AuCsPRb (Ama2) was studied in AM05, where its calculated band gap equals 0.94 eV.